{"compound": "WScN3", "space_group": "P2_1/m, monoclinic", "system": "(010)-oriented surface, 3.5 Å film", "method": "TM", "calculated bandgap energy [eV]": 1.50}
{"compound": "In2ZnY", "space_group": "P4/mmm, tetragonal", "method": "EV93", "DOS within ~0.4 eV of E_F [states/eV per atom]": 0.360}
{"compound": "Ca3ZnAl3Ge2", "space_group": "P-62m", "system": "neutral Zn-on-Ge antisite, 27-atom cell", "method": "optB86b-vdW", "DOS within ~0.4 eV of E_F [states/eV per atom]": 0.340}
{"compound": "AlAu2Ti", "system": "(110)-oriented film, about 9 Å thick, with Ga for the outermost Al", "method": "PBEsol+DMFT", "largest lasting magnetic moment of any d shell in the paramagnetic regime [Bohr magnetons]": 0.840, "maximum instantaneous local moment of a d shell [Bohr magnetons]": 1.787, "QP mass enhancement": 1.671}
{"compound": "Ga2MgSe4", "space_group": "P-42m, tetragonal", "method": "hybrid DFT (HSE06)", "shear modulus (VRH average) [GPa]": 22.21, "VRH Young's modulus [GPa]": 56.24, "second-order elastic constant C11 [GPa]": 62.42, "second-order elastic constant C12 [GPa]": 41.27, "second-order elastic constant C13 [GPa]": 25.25, "second-order elastic constant C33 [GPa]": 56.33}
{"compound": "Zn2Cd3Mg3O8", "space_group": "C2/m, monoclinic", "system": "neutral Cd-on-Zn antisite (CdZn), 32-atom cell", "method": "DFT (r2SCAN)", "calculated widest gap in the density of states around E_F [eV]": 1.637, "calculated HOMO-LUMO gap [eV]": 1.637}
{"compound": "AuCuSn2", "space_group": "P-3m1", "system": "(10-10) surface, 11.0 Å film", "method": "DFT (r2SCAN)", "mean nearest-neighbour (NN) spacing [Å]": 2.642, "film thickness t from the outermost nuclear positions [Å]": 9.660, "shortest interatomic contact [Å]": 2.456}
{"compound": "SiAs", "system": "isolated sheet", "method": "DFT (r2SCAN)", "a-axis length [Å]": 3.670, "b [Å]": 21.21, "thickness excluding van der Waals radii [Å]": 4.794}
{"compound": "AgPtMo5Nb", "space_group": "Pmm2, orthorhombic", "system": "neutral Mo-on-Ag antisite (MoAg), 32-atom cell", "method": "DFT (r2SCAN)", "DOS within ~0.4 eV of E_F [states/eV per atom]": 0.887}
{"compound": "YZrCu2Ga2", "space_group": "P-6m2", "system": "(11-20) surface, 4.2 Å film", "method": "vdW-DF2", "WF [eV]": 4.33}
{"compound": "CuSn2", "space_group": "Pnma", "system": "(100) surface, 8.0 Å film", "method": "hybrid DFT (HSE06)", "DOS within ~0.2 eV of E_F [states/eV per atom]": 0.394}
{"compound": "CaMgCu", "space_group": "P31m", "method": "SCAN+rVV10", "DOS within ~0.4 eV of E_F [states/eV per atom]": 0.572}
{"compound": "HfNi2B2", "space_group": "I4/mmm", "system": "Ti substituting for Hf, 1 in 5", "method": "DFT-PBEsol", "DOS within ~0.4 eV of E_F [states/eV per atom]": 0.548}
{"compound": "Hf2Ti6C5", "space_group": "Cm", "system": "neutral Ti vacancy (site 3 of 4), 26-atom cell", "method": "HISS", "DOS within ~0.4 eV of E_F [states/eV per atom]": 0.363}
{"compound": "Al3CuAg4", "space_group": "P2/m, monoclinic", "system": "(110)-oriented surface, 7.4 Å film", "method": "DFT-PBEsol", "remark": "doubtful: the cells may differ in a second way, such as a distortion that only some of them made, so their differences needn't come from the stated change", "surface energy per unit area [J m-2]": 0.93}
{"compound": "Zn3TiZr2", "system": "(101)-oriented film, about 12 Å thick ({310} on the underlying cubic axes), with Cu for the outermost Zn", "method": "DFT (r2SCAN)", "spin polarisation of the electronic states near the Fermi level [%]": -4.85, "maximum spin magnetic moment on a single atom [Bohr magnetons]": 1.255}
{"compound": "HfZrN2", "space_group": "C2/m", "system": "(010) surface, 4.7 Å film", "method": "WC", "DOS within ~0.2 eV of E_F [states/eV per atom]": 0.629}
{"compound": "RbMgAgTe2", "system": "(100) film, about 9 Å thick", "method": "N12-SX", "calculated bandgap energy [eV]": 2.19}
{"compound": "Au2Si", "space_group": "Fm-3m", "method": "OFR2", "DOS within ~0.4 eV of E_F [states/eV per atom]": 0.376}
{"compound": "Mg4Ca3", "space_group": "P6_3/m, hexagonal", "method": "DFT (LDA)", "DOS within ~0.4 eV of E_F [states/eV per atom]": 0.835}
{"compound": "Ga2MnO4", "space_group": "C2/m, monoclinic", "system": "(010)-oriented surface, 4.5 Å film", "method": "r2SCAN+rVV10", "remark": "not the ground state", "electron affinity (EA) [eV]": 3.71}
{"compound": "LuPdAl", "space_group": "P-62m", "system": "(10-10) surface, 12.4 Å film", "method": "DFT (r2SCAN)", "remark": "doubtful", "DOS within ~0.2 eV of E_F [states/eV per atom]": 0.661}
{"compound": "CoRu2", "space_group": "P-3m1, trigonal", "system": "(0001)-oriented surface, 18.9 Å film", "method": "MS-B86bl", "remark": "doubtful: the run may have ended in a false, metastable or unconverged electronic or spin state", "magnetization M [Bohr magnetons per atom]": 0.43}
{"compound": "ZrHf3C3N", "space_group": "Cm, monoclinic", "method": "DFT (r2SCAN)", "a-axis length [Å]": 5.679, "b [Å]": 3.278, "lattice constant c [Å]": 21.46}